Relaxed structures from a DFT study of interstitial H in amorphous In-Ge oxide (In:Ge = 5:1)

They can include metastable forms and reference structures, such as a clean host or a free molecule. Learned potentials proposed many of the starting structures, and made any amorphous part.

A periodic cell (Ge10HIn50O95, charge +1), relaxed in r2SCAN:
156
Lattice="12.8137 0 0 0 12.8137 0 0 0 12.8137" pbc="T T T"
In 9.043 11.06 0.033
O 12.376 5.415 0.08
O 9.629 8.898 0.344
In 3.139 10.936 0.514
O 4.484 3.205 0.621
O 4.8 6.531 0.694
O 6.323 8.663 0.749
In 11.123 0.698 0.81
O 1.921 6.844 0.774
O 8.266 6.358 0.88
O 12.116 2.633 1.116
In 12.52 10.617 1.106
O 0.197 12.703 1.161
In 1.21 4.891 1.288
O 12.747 8.587 1.304
In 4.476 1.25 1.376
O 10.602 11.412 1.49
O 2.41 1.333 1.84
In 8.015 2.259 1.827
In 8.228 8.388 1.812
O 4.392 11.917 1.769
O 9.415 3.968 1.924
O 6.754 4.216 1.883
Ge 5.168 7.856 1.966
O 8.176 10.562 1.95
In 4.703 4.622 2.122
O 3.837 9.032 2.076
O 1.745 10.591 2.129
In 6.424 11.564 2.062
Ge 8.188 5.185 2.223
O 6.397 0.861 2.35
In 1.785 8.299 2.374
O 9.871 1.317 2.465
O 2.684 4.402 2.643
In 11.215 3.179 2.864
O 12.792 4.647 3.049
O 6.599 7.653 3.03
In 1.166 12.66 3.038
O 4.243 6.605 3.101
O 4.612 2.481 3.375
In 9.689 10.939 3.391
In 2.438 2.608 3.592
O 12.278 11.521 3.643
O 9.2 8.759 3.663
In 3.75 10.677 3.71
O 8.358 5.852 3.797
O 5.836 10.46 3.782
O 0.517 1.717 3.961
O 7.573 2.425 3.997
O 0.798 7.277 4.03
Ge 5.966 1.699 4.218
Ge 12.812 5.723 4.442
O 2.763 12.39 4.366
O 8.464 12.262 4.465
O 11.128 6.197 4.557
O 5.508 4.895 4.72
In 9.234 1.364 4.779
O 10.403 3.119 4.761
Ge 4.57 6.403 4.805
O 2.794 9.095 4.76
In 7.423 8.026 4.908
O 5.449 0.185 4.966
In 10.505 8.146 5.195
In 9.525 4.988 5.315
O 10.561 10.339 5.297
Ge 11.992 11.345 5.344
In 6.732 11.364 5.486
O 5.446 7.668 5.647
O 2.625 2.549 5.701
O 3.114 6.241 5.703
In 1.049 8.475 5.814
O 0.588 4.896 5.878
O 11.638 0.135 6.027
In 0.571 1.671 6.035
O 5.912 2.371 6.019
O 8.902 7.059 6.064
Ge 6.129 4.101 6.193
O 7.652 9.632 6.216
O 0.521 10.59 6.173
In 3.656 0.139 6.257
O 4.514 10.888 6.498
In 2.838 4.408 6.554
O 7.77 4.546 6.595
O 11.995 8.103 6.569
In 3.921 8.84 6.588
O 8.9 1.515 6.885
O 1.757 0.317 7.09
O 10.374 4.865 7.323
O 4.971 4.581 7.429
O 12.391 2.504 7.623
O 2.134 8.194 7.561
O 7.054 11.916 7.554
In 10.522 0.519 7.829
In 12.44 4.603 7.922
In 6.665 1.098 8.049
In 0.883 11.511 8.031
In 9.111 3.354 8.11
In 8.726 6.598 8.071
In 8.515 10.182 8.073
O 4.614 0.372 8.246
O 1.943 4.625 8.361
In 5.293 11.037 8.52
O 6.603 6.782 8.615
O 9.625 8.395 8.582
O 4.553 8.962 8.562
O 9.989 11.491 8.562
In 11.691 8.228 8.682
O 12.646 6.447 8.78
O 7.204 2.861 8.892
In 1.858 6.741 9.058
O 12.287 12.753 9.062
O 12.624 10.011 9.176
In 6.191 4.721 9.271
O 6.928 9.638 9.341
O 10.159 1.951 9.358
O 8.572 5.039 9.375
Ge 5.907 8.208 9.379
O 2.433 11.252 9.376
In 0.057 1.855 9.636
O 2.146 1.822 10.144
In 3.394 0.164 10.204
O 7.343 0.415 10.202
O 4.803 3.437 10.192
In 2.784 3.819 10.18
O 0.004 3.885 10.172
In 11.21 11.359 10.334
O 3.084 5.861 10.521
O 5.046 11.6 10.541
In 1.423 9.98 10.709
O 1.291 7.87 10.827
O 5.24 7.715 10.912
O 9.489 10.156 10.917
In 8.945 1.604 11.023
O 11.182 7.743 10.981
O 8.384 7.315 11.136
In 8.823 5.248 11.435
Ge 9.675 8.481 11.444
Ge 6.236 12.587 11.401
O 6.73 4.991 11.458
O 12.363 1.499 11.669
O 9.781 3.521 11.714
H 1.139 3.837 11.743
O 12.565 10.669 11.815
In 5.856 3.063 11.941
O 10.002 12.78 11.929
O 5.07 0.971 12.007
In 11.782 3.606 12.02
In 3.281 7.344 11.972
O 2.969 9.427 12.047
O 2.495 12.506 12.097
In 6.544 6.949 12.319
O 1.785 3.545 12.421
In 12.753 7.386 12.394
O 7.605 2.083 12.588
O 7.026 11.761 12.719
In 1.332 1.305 12.773

A periodic cell (Ge10HIn50O95, charge +1), relaxed in HSE06:
156
Lattice="12.8137 0 0 0 12.8137 0 0 0 12.8137" pbc="T T T"
In 1.31 1.243 0.026
In 9.045 11.064 0.043
O 12.377 5.397 0.106
O 9.591 8.908 0.357
In 3.137 10.918 0.505
O 4.511 3.18 0.661
O 4.785 6.532 0.679
O 1.919 6.828 0.75
O 6.301 8.646 0.75
In 11.084 0.68 0.884
O 8.206 6.409 0.916
O 12.017 2.591 1.124
In 12.506 10.621 1.082
O 12.718 8.588 1.222
O 0.166 12.7 1.217
In 1.235 4.883 1.285
In 4.462 1.223 1.383
O 10.598 11.397 1.523
O 4.404 11.869 1.748
In 7.946 2.281 1.81
In 8.195 8.414 1.828
O 2.426 1.264 1.897
O 9.344 4.002 1.854
O 6.717 4.236 1.905
Ge 5.158 7.837 1.956
O 8.168 10.582 1.95
In 4.676 4.594 2.148
O 3.817 8.996 2.116
O 1.712 10.551 2.074
In 6.427 11.584 2.067
Ge 8.137 5.214 2.215
O 6.37 0.861 2.337
In 1.734 8.312 2.282
O 9.788 1.346 2.464
O 2.667 4.385 2.675
In 11.114 3.292 2.784
O 12.741 4.698 2.984
O 4.29 6.569 3.092
O 6.574 7.718 3.053
In 1.202 12.613 3.076
O 4.593 2.47 3.399
In 9.671 10.932 3.409
In 2.434 2.592 3.613
O 9.182 8.786 3.676
In 3.802 10.594 3.72
O 12.322 11.505 3.679
O 8.336 5.868 3.78
O 5.879 10.498 3.806
O 0.595 1.638 4.029
O 7.534 2.422 3.983
O 0.788 7.344 3.974
Ge 5.937 1.718 4.258
Ge 12.777 5.799 4.346
O 2.804 12.273 4.377
O 11.099 6.26 4.499
O 8.496 12.277 4.48
In 9.223 1.409 4.723
O 10.368 3.184 4.679
O 5.509 4.899 4.741
Ge 4.604 6.417 4.798
O 2.833 9.098 4.846
In 7.413 8.09 4.914
O 5.464 0.194 5.003
In 10.496 8.174 5.211
In 9.506 5.029 5.277
O 10.58 10.345 5.296
Ge 12.016 11.339 5.367
In 6.775 11.406 5.504
O 2.604 2.611 5.715
O 3.144 6.263 5.681
O 5.462 7.675 5.658
O 0.577 4.998 5.771
In 1.069 8.468 5.816
O 5.905 2.393 6.022
O 8.885 7.09 6.047
O 11.712 0.105 6.102
In 0.635 1.647 6.088
Ge 6.142 4.11 6.2
O 7.679 9.673 6.23
O 0.509 10.555 6.217
In 3.677 0.005 6.264
In 2.904 4.442 6.532
O 4.572 10.844 6.539
O 7.777 4.57 6.562
O 12.01 8.068 6.557
In 3.927 8.807 6.637
O 8.998 1.549 6.816
O 1.801 0.26 7.084
O 10.365 4.851 7.25
O 4.982 4.604 7.423
O 2.126 8.148 7.571
O 7.076 11.949 7.579
O 12.499 2.582 7.659
In 12.445 4.682 7.666
In 10.509 0.513 7.833
In 8.689 6.606 8.036
In 6.598 1.091 8.116
In 9.093 3.349 8.053
In 8.533 10.178 8.086
In 0.853 11.513 8.05
O 4.608 0.32 8.252
O 1.923 4.683 8.272
O 9.624 8.379 8.545
In 5.344 11.02 8.535
O 6.593 6.782 8.63
O 4.562 8.965 8.595
O 9.972 11.505 8.592
In 11.682 8.204 8.67
O 7.154 2.895 8.78
O 12.575 6.383 8.791
In 1.791 6.722 9.065
O 12.28 12.783 9.063
O 12.584 9.996 9.177
O 10.106 1.958 9.327
In 6.161 4.724 9.27
O 8.564 5.035 9.31
O 6.941 9.621 9.335
Ge 5.909 8.201 9.399
O 2.375 11.233 9.411
In 0.139 1.87 9.647
O 2.224 1.793 10.038
In 2.697 3.833 10.093
In 3.379 0.116 10.207
O 7.331 0.49 10.227
O 4.749 3.511 10.216
In 11.214 11.364 10.329
O 0.373 3.842 10.382
O 3.03 5.862 10.513
O 5.072 11.62 10.54
In 1.385 9.953 10.719
O 1.245 7.864 10.811
O 5.254 7.698 10.925
O 9.509 10.152 10.941
In 8.986 1.629 11.049
O 11.167 7.747 10.991
O 8.405 7.291 11.155
O 6.755 4.983 11.44
In 8.835 5.223 11.351
Ge 6.245 12.614 11.414
Ge 9.671 8.477 11.472
O 9.884 3.563 11.623
O 12.397 1.482 11.654
H 1.257 3.635 11.817
O 12.568 10.725 11.805
In 5.815 3.077 11.935
O 5.087 0.98 12.032
In 11.87 3.581 12.035
In 3.282 7.325 11.955
O 9.99 12.804 11.982
O 2.927 9.396 12.062
O 2.515 12.509 12.122
In 6.552 6.926 12.331
In 12.737 7.335 12.367
O 7.62 2.179 12.557
O 1.762 3.389 12.629
O 7.046 11.783 12.712

A periodic cell (Ge10HIn50O95, charge -1), relaxed in r2SCAN:
156
Lattice="12.8137 0 0 0 12.8137 0 0 0 12.8137" pbc="T T T"
In 9.055 11.018 0.02
In 1.364 1.455 0.07
O 12.335 5.471 0.154
H 9.764 3.189 0.273
O 9.602 8.884 0.316
In 3.077 11.005 0.483
In 11.17 0.801 0.644
O 4.478 3.199 0.64
O 4.845 6.484 0.716
O 1.935 6.823 0.769
O 6.324 8.634 0.766
O 8.238 6.415 0.968
In 12.511 10.653 1.101
O 12.466 2.706 1.183
In 1.222 4.801 1.234
O 0.188 12.731 1.173
O 12.752 8.617 1.298
In 4.494 1.24 1.386
O 10.593 11.424 1.469
O 9.457 3.912 1.835
In 8.222 8.375 1.837
O 4.39 11.89 1.755
O 2.456 1.302 1.934
In 8.03 2.183 1.857
O 6.784 4.158 1.878
O 8.176 10.55 1.946
Ge 5.176 7.829 1.969
In 6.408 11.511 2.042
In 4.727 4.616 2.138
O 3.827 8.996 2.081
O 1.755 10.604 2.136
Ge 8.227 5.137 2.18
In 1.777 8.262 2.35
O 6.404 0.814 2.359
O 9.958 1.312 2.439
O 2.701 4.394 2.635
In 11.351 3.105 2.857
In 1.154 12.664 3.049
O 0.013 4.667 3.085
O 4.227 6.594 3.119
O 6.579 7.653 3.075
O 4.637 2.471 3.39
In 9.706 10.948 3.364
In 2.449 2.634 3.623
O 12.277 11.497 3.643
O 9.179 8.771 3.681
In 3.724 10.64 3.68
O 8.396 5.772 3.762
O 5.823 10.449 3.794
O 0.505 1.73 3.963
O 7.6 2.37 4.008
O 0.799 7.289 4.049
Ge 5.977 1.681 4.238
O 2.75 12.35 4.379
O 8.474 12.258 4.449
Ge 0.001 5.729 4.472
O 11.131 6.217 4.587
O 10.44 3.11 4.713
O 5.483 4.888 4.726
In 9.303 1.341 4.774
Ge 4.526 6.383 4.827
O 2.8 9.091 4.802
In 7.372 8.068 4.928
O 5.441 0.171 4.98
In 10.469 8.146 5.221
In 9.534 4.964 5.297
O 10.539 10.339 5.29
Ge 11.968 11.341 5.344
In 6.738 11.372 5.48
O 2.598 2.56 5.727
O 3.075 6.182 5.722
O 5.405 7.645 5.683
In 1.036 8.483 5.824
O 0.558 4.894 5.923
O 11.591 0.137 5.987
In 0.548 1.672 6.031
O 5.891 2.363 6.016
O 8.844 7.052 6.035
Ge 6.101 4.094 6.201
O 7.625 9.645 6.249
O 0.503 10.6 6.175
In 3.632 0.097 6.257
O 7.749 4.529 6.535
O 4.503 10.874 6.528
O 11.975 8.139 6.574
In 3.91 8.834 6.637
In 2.823 4.383 6.68
O 8.91 1.529 6.86
O 1.727 0.3 7.068
O 10.332 4.836 7.293
O 4.952 4.573 7.443
O 7.03 11.928 7.549
O 12.284 2.424 7.588
O 2.115 8.186 7.573
In 10.546 0.607 7.845
In 12.358 4.579 7.927
In 6.616 1.091 8.035
In 8.606 6.653 8.047
In 0.851 11.514 8.038
In 9.013 3.366 8.082
In 8.497 10.232 8.109
O 4.579 0.355 8.243
O 1.895 4.605 8.467
O 9.589 8.418 8.505
In 5.264 11.049 8.543
O 9.97 11.555 8.545
O 6.501 6.829 8.609
O 4.493 8.987 8.638
In 11.65 8.223 8.692
O 7.092 2.86 8.838
O 12.618 6.455 8.751
In 1.824 6.723 9.073
O 12.264 12.758 9.059
O 12.593 10.014 9.163
In 6.137 4.738 9.331
O 8.423 5.051 9.267
O 6.882 9.681 9.342
O 10.02 1.999 9.397
Ge 5.868 8.241 9.442
O 2.386 11.277 9.405
In 0.112 1.837 9.616
O 2.179 1.87 9.967
O 12.518 3.846 9.966
In 3.351 0.204 10.21
O 7.297 0.371 10.195
O 4.728 3.511 10.297
In 11.18 11.355 10.331
In 2.675 3.871 10.451
O 3.122 5.933 10.52
O 4.982 11.612 10.568
In 1.386 9.954 10.694
O 1.26 7.863 10.837
O 11.182 7.83 10.944
O 9.444 10.137 10.867
O 8.334 7.347 11.048
O 5.27 7.747 10.998
In 8.925 1.467 11.054
In 9.142 5.208 11.281
Ge 9.623 8.467 11.409
Ge 6.199 12.575 11.417
O 6.856 4.948 11.451
O 12.473 1.467 11.649
O 12.567 10.678 11.811
O 10.049 12.642 11.834
O 5.095 0.991 12.041
In 5.885 3.108 11.976
In 12.048 3.666 11.968
In 3.3 7.371 12.001
O 2.934 9.456 12.055
O 2.52 12.645 12.144
O 1.639 3.555 12.322
In 6.631 6.864 12.324
O 10.211 2.59 12.446
In 12.715 7.395 12.399
O 7.617 2.088 12.596
O 7.031 11.748 12.711

A periodic cell (Ge10HIn50O95, charge -1), relaxed in HSE06:
156
Lattice="12.8137 0 0 0 12.8137 0 0 0 12.8137" pbc="T T T"
In 9.063 11.026 0.042
In 1.362 1.45 0.075
O 12.346 5.452 0.133
H 9.742 3.183 0.219
O 9.56 8.893 0.327
In 3.066 11.016 0.456
O 4.496 3.185 0.644
In 11.175 0.826 0.663
O 4.826 6.486 0.714
O 1.919 6.82 0.768
O 6.295 8.616 0.78
O 8.186 6.441 0.994
In 12.503 10.669 1.095
O 12.437 2.721 1.186
In 1.217 4.795 1.218
O 0.182 12.747 1.182
O 12.715 8.623 1.251
In 4.495 1.229 1.392
O 10.593 11.413 1.507
O 4.391 11.855 1.725
In 7.99 2.194 1.839
O 9.416 3.945 1.783
In 8.19 8.396 1.848
O 2.47 1.297 1.925
O 6.765 4.167 1.893
O 8.162 10.565 1.95
Ge 5.168 7.806 1.983
In 6.402 11.528 2.038
In 4.706 4.611 2.112
O 3.804 8.942 2.139
O 1.737 10.573 2.072
Ge 8.195 5.154 2.181
O 6.389 0.811 2.337
In 1.719 8.275 2.298
O 9.92 1.356 2.398
O 2.689 4.368 2.601
In 11.259 3.232 2.768
In 1.203 12.652 3.042
O 12.81 4.705 3.07
O 4.295 6.534 3.129
O 6.567 7.71 3.102
O 4.625 2.459 3.404
In 9.687 10.933 3.373
In 2.455 2.64 3.632
O 12.371 11.482 3.648
O 9.161 8.777 3.691
In 3.756 10.566 3.679
O 8.4 5.768 3.757
O 5.848 10.495 3.808
O 0.601 1.667 4.001
O 7.574 2.356 3.988
O 0.796 7.323 4.037
Ge 5.956 1.704 4.276
O 2.797 12.269 4.356
Ge 12.806 5.764 4.458
O 8.515 12.276 4.459
O 10.415 3.16 4.63
O 11.123 6.245 4.565
In 9.303 1.384 4.722
O 5.519 4.876 4.768
Ge 4.574 6.362 4.84
In 7.376 8.105 4.945
O 2.825 9.096 4.875
O 5.458 0.183 5.011
In 10.472 8.154 5.217
O 10.594 10.332 5.236
In 9.538 4.987 5.295
Ge 12.026 11.323 5.33
In 6.78 11.411 5.486
O 2.581 2.63 5.732
O 3.114 6.173 5.711
O 5.425 7.64 5.693
In 1.055 8.459 5.849
O 0.549 4.979 5.923
O 11.68 0.087 6.035
O 5.901 2.373 6.028
O 8.843 7.073 6.038
In 0.613 1.643 6.051
Ge 6.121 4.092 6.239
O 7.658 9.688 6.248
O 0.515 10.561 6.206
In 3.649 12.787 6.247
O 7.769 4.534 6.529
O 11.975 8.142 6.569
O 4.545 10.836 6.56
In 2.829 4.414 6.699
In 3.924 8.802 6.667
O 9.028 1.563 6.794
O 1.774 0.247 7.056
O 10.342 4.811 7.273
O 4.97 4.585 7.465
O 12.354 2.43 7.581
O 2.135 8.123 7.587
O 7.032 11.96 7.565
In 10.556 0.589 7.827
In 12.357 4.578 7.912
In 8.592 6.65 8.039
In 0.82 11.513 8.043
In 6.537 1.081 8.106
In 9.018 3.351 8.055
In 8.507 10.227 8.119
O 4.552 0.313 8.254
O 1.904 4.613 8.48
O 9.581 8.406 8.499
O 6.506 6.835 8.626
In 5.296 11.032 8.556
O 9.958 11.559 8.561
In 11.637 8.217 8.681
O 4.513 8.988 8.652
O 7.076 2.872 8.752
O 12.595 6.45 8.757
In 1.791 6.705 9.102
O 12.257 12.766 9.066
O 8.418 5.042 9.242
O 12.562 10.006 9.169
In 6.155 4.734 9.337
O 6.891 9.675 9.34
O 9.975 1.968 9.372
O 2.328 11.263 9.427
Ge 5.876 8.238 9.46
In 0.124 1.842 9.613
O 2.189 1.867 9.949
O 12.481 3.83 9.949
In 3.312 0.171 10.188
O 7.266 0.415 10.217
O 4.741 3.513 10.301
In 11.172 11.358 10.336
In 2.694 3.858 10.455
O 3.071 5.926 10.559
O 4.982 11.632 10.564
In 1.348 9.938 10.705
O 1.228 7.862 10.845
O 9.452 10.147 10.893
O 5.262 7.742 11.003
O 11.153 7.837 10.961
In 8.938 1.452 11.059
O 8.312 7.367 11.058
In 9.152 5.213 11.257
O 6.838 4.955 11.441
Ge 9.601 8.475 11.426
Ge 6.188 12.583 11.435
O 12.49 1.482 11.649
O 12.561 10.708 11.811
In 12.047 3.658 11.948
O 10.056 12.645 11.864
In 5.886 3.11 11.978
In 3.287 7.37 12.012
O 5.106 0.99 12.078
O 2.907 9.447 12.063
O 2.52 12.656 12.134
O 1.644 3.538 12.318
In 6.62 6.861 12.326
O 10.219 2.583 12.425
In 12.681 7.377 12.385
O 7.626 2.117 12.579
O 7.042 11.747 12.7

A periodic cell (Ge10HIn50O95, charge -1), relaxed in r2SCAN:
156
Lattice="12.8137 0 0 0 12.8137 0 0 0 12.8137" pbc="T T T"
In 1.336 1.339 0.015
O 12.452 5.289 0.33
O 9.659 8.979 0.275
In 3.137 10.933 0.477
O 4.51 3.246 0.704
O 4.87 6.517 0.707
O 6.337 8.677 0.717
In 11.144 0.672 0.813
O 1.976 6.797 0.818
O 8.291 6.407 0.909
In 12.508 10.593 1.086
O 12.153 2.52 1.154
O 0.236 12.659 1.171
In 1.401 4.768 1.258
O 12.732 8.562 1.283
In 4.478 1.265 1.384
O 10.608 11.416 1.488
In 8.268 8.427 1.742
O 4.391 11.907 1.743
O 2.439 1.329 1.919
In 8.04 2.267 1.85
O 9.455 3.978 1.947
O 6.81 4.222 1.898
Ge 5.217 7.856 1.948
O 8.177 10.592 1.932
O 3.859 9.008 2.054
O 1.768 10.536 2.113
In 6.425 11.582 2.052
In 4.784 4.61 2.243
Ge 8.238 5.209 2.212
In 1.778 8.264 2.326
O 6.392 0.87 2.379
O 9.869 1.3 2.491
In 11.262 3.197 2.844
O 2.771 4.428 2.753
O 6.646 7.706 3.012
In 1.203 12.64 3.047
O 0.115 4.535 3.113
O 4.305 6.619 3.125
O 4.631 2.485 3.431
In 9.693 10.951 3.372
O 9.219 8.766 3.606
O 12.331 11.482 3.639
In 2.451 2.626 3.656
In 3.76 10.623 3.674
O 8.36 5.849 3.802
O 5.846 10.481 3.779
O 0.565 1.668 3.996
O 7.592 2.422 4.019
O 0.832 7.253 4.006
Ge 5.987 1.701 4.254
Ge 0.041 5.687 4.434
O 2.794 12.323 4.381
O 11.153 6.145 4.457
O 8.478 12.252 4.479
O 10.438 3.111 4.741
In 9.271 1.357 4.762
O 5.498 4.898 4.755
Ge 4.577 6.419 4.836
O 2.861 9.07 4.805
In 7.446 8.028 4.892
O 5.474 0.186 5.007
In 10.531 8.102 5.078
In 9.541 4.966 5.293
O 10.583 10.304 5.255
Ge 12.009 11.316 5.336
In 6.743 11.359 5.497
O 5.476 7.672 5.671
O 2.598 2.619 5.762
O 3.127 6.278 5.75
In 1.109 8.441 5.789
O 0.59 4.964 5.938
O 11.639 0.108 6.002
O 5.924 2.382 6.043
O 8.941 7.056 6.019
In 0.585 1.67 6.056
Ge 6.121 4.11 6.244
O 7.654 9.629 6.207
O 0.523 10.557 6.187
In 3.679 0.074 6.27
O 12.026 8.057 6.436
O 4.533 10.856 6.548
O 7.766 4.589 6.587
In 2.826 4.459 6.673
In 3.93 8.804 6.657
O 8.89 1.53 6.864
O 1.775 0.29 7.07
O 10.368 4.841 7.283
O 4.955 4.601 7.462
O 12.344 2.472 7.6
O 2.09 8.189 7.611
O 7.058 11.919 7.575
In 10.525 0.543 7.805
In 12.406 4.603 7.961
In 8.703 6.581 8.03
In 0.885 11.521 8.038
In 6.675 1.103 8.066
In 9.077 3.371 8.12
In 8.494 10.188 8.088
O 4.619 0.363 8.249
O 1.894 4.704 8.45
O 9.602 8.396 8.448
In 11.662 8.326 8.475
O 10.017 11.471 8.462
O 6.582 6.781 8.593
O 4.531 8.946 8.627
In 5.292 11.036 8.563
O 7.114 2.931 8.817
O 12.486 6.504 8.804
O 12.615 10.035 9.122
O 12.258 12.743 9.05
In 1.702 6.772 9.157
O 10.104 1.947 9.332
O 6.888 9.656 9.328
In 6.155 4.76 9.355
O 8.62 5.06 9.378
Ge 5.916 8.193 9.413
O 2.4 11.249 9.43
In 0.056 1.833 9.625
O 2.151 1.832 10.016
O 12.743 3.881 10.043
In 3.369 0.186 10.207
O 7.366 0.526 10.224
In 11.129 11.341 10.308
O 4.687 3.653 10.366
In 2.559 3.862 10.464
O 2.896 5.93 10.644
H 11.112 8.672 10.557
O 5.063 11.678 10.565
In 1.33 9.949 10.72
O 5.226 7.63 10.913
O 1.008 7.886 10.906
O 9.377 10.219 10.881
O 8.262 7.496 11.007
In 9.023 1.708 11.101
In 9.102 5.377 11.415
Ge 9.753 8.425 11.374
Ge 6.254 12.691 11.415
O 6.916 4.986 11.479
O 12.386 1.458 11.648
O 9.953 3.535 11.736
O 10.639 6.797 11.716
O 12.519 10.732 11.798
O 9.99 0.001 11.953
O 5.085 1.064 12.025
In 5.88 3.168 12.008
In 12.027 3.599 12.024
O 2.931 9.409 12.011
In 3.307 7.346 12.059
O 2.538 12.562 12.133
In 6.626 6.94 12.29
O 1.672 3.425 12.429
In 12.582 7.211 12.48
O 7.617 2.118 12.626
O 7.016 11.832 12.728
In 9.024 11.064 12.796

A periodic cell (Ge10HIn50O95, charge -1), relaxed in HSE06:
156
Lattice="12.8137 0 0 0 12.8137 0 0 0 12.8137" pbc="T T T"
In 1.325 1.334 0.024
In 9.03 11.092 0.002
O 12.468 5.263 0.273
O 9.606 8.998 0.287
In 3.116 10.938 0.443
O 4.533 3.232 0.721
O 4.855 6.528 0.704
O 6.304 8.672 0.741
O 1.966 6.789 0.803
In 11.128 0.674 0.887
O 8.238 6.452 0.948
O 12.108 2.531 1.142
In 12.5 10.602 1.072
In 1.402 4.762 1.221
O 12.689 8.558 1.229
O 0.227 12.674 1.185
In 4.472 1.247 1.376
O 10.616 11.409 1.535
O 4.386 11.869 1.706
In 7.998 2.286 1.848
In 8.229 8.462 1.761
O 2.452 1.316 1.917
O 9.409 4.015 1.892
O 6.79 4.239 1.92
O 8.166 10.624 1.936
Ge 5.205 7.833 1.967
O 1.738 10.499 2.034
In 6.411 11.599 2.045
O 3.831 8.955 2.116
Ge 8.205 5.237 2.219
In 4.769 4.576 2.263
In 1.716 8.264 2.264
O 6.359 0.872 2.375
O 9.822 1.336 2.486
O 2.749 4.4 2.715
In 11.208 3.317 2.769
O 6.626 7.763 3.045
In 1.251 12.622 3.039
O 0.094 4.58 3.085
O 4.367 6.558 3.138
In 9.667 10.945 3.389
O 4.617 2.491 3.454
O 9.197 8.781 3.619
In 2.452 2.63 3.663
In 3.795 10.547 3.677
O 12.426 11.462 3.651
O 8.359 5.856 3.806
O 5.868 10.528 3.791
O 0.642 1.613 4.025
O 7.564 2.413 4.005
O 0.839 7.28 3.991
Ge 5.964 1.717 4.284
Ge 0.037 5.718 4.417
O 11.15 6.175 4.435
O 2.832 12.236 4.36
O 8.511 12.273 4.498
In 9.274 1.403 4.715
O 10.418 3.172 4.658
O 5.525 4.884 4.797
Ge 4.615 6.398 4.854
In 7.449 8.054 4.91
O 2.896 9.07 4.884
O 5.477 0.198 5.034
In 10.537 8.111 5.061
O 10.632 10.302 5.207
In 9.549 4.991 5.291
Ge 12.064 11.295 5.327
In 6.78 11.4 5.501
O 3.156 6.259 5.74
O 5.494 7.659 5.69
O 2.573 2.676 5.762
In 1.139 8.413 5.807
O 0.579 5.026 5.929
O 11.726 0.057 6.05
O 8.949 7.079 6.018
In 0.639 1.64 6.072
O 5.936 2.388 6.055
O 7.674 9.666 6.206
O 0.539 10.517 6.215
Ge 6.14 4.104 6.28
In 3.692 12.773 6.261
O 12.035 8.068 6.41
O 7.782 4.604 6.583
O 4.578 10.824 6.581
In 2.836 4.476 6.693
In 3.951 8.778 6.696
O 9.011 1.567 6.797
O 1.815 0.241 7.058
O 10.37 4.826 7.273
O 4.973 4.607 7.485
O 12.395 2.465 7.59
O 2.114 8.132 7.625
O 7.066 11.955 7.585
In 10.537 0.533 7.793
In 12.404 4.591 7.942
In 8.699 6.572 8.014
In 0.855 11.517 8.038
In 6.598 1.097 8.133
In 9.079 3.351 8.09
In 8.512 10.179 8.08
O 4.596 0.323 8.258
In 11.66 8.305 8.439
O 9.608 8.381 8.442
O 1.905 4.702 8.463
O 10.008 11.473 8.464
O 6.595 6.787 8.61
O 4.564 8.952 8.647
In 5.336 11.025 8.575
O 7.096 2.942 8.731
O 12.476 6.492 8.778
O 12.581 10.012 9.113
O 12.254 12.744 9.056
In 1.678 6.747 9.174
O 10.042 1.916 9.317
O 6.913 9.653 9.321
In 6.182 4.761 9.36
O 8.603 5.05 9.352
Ge 5.941 8.193 9.434
O 2.335 11.235 9.452
In 0.099 1.831 9.61
O 2.188 1.841 9.966
O 12.71 3.866 10.011
In 3.333 0.152 10.186
O 7.327 0.574 10.247
In 11.135 11.307 10.284
O 4.718 3.677 10.384
In 2.596 3.854 10.467
H 11.082 8.672 10.592
O 5.059 11.695 10.56
O 2.866 5.929 10.669
In 1.294 9.915 10.72
O 5.239 7.635 10.924
O 0.951 7.873 10.887
O 9.391 10.251 10.912
O 8.243 7.517 11.014
In 9.033 1.707 11.119
In 9.093 5.376 11.376
Ge 9.725 8.437 11.401
Ge 6.237 12.701 11.431
O 6.929 4.999 11.485
O 12.425 1.476 11.624
O 9.95 3.548 11.696
O 10.589 6.799 11.751
O 12.516 10.747 11.789
O 9.978 0.046 12.035
In 5.885 3.18 12.026
In 12.015 3.578 11.984
O 2.895 9.384 12.019
O 5.09 1.069 12.054
In 3.322 7.334 12.07
O 2.538 12.579 12.125
In 6.626 6.947 12.308
O 1.702 3.405 12.417
In 12.545 7.191 12.455
O 7.618 2.152 12.626
O 7.016 11.835 12.72
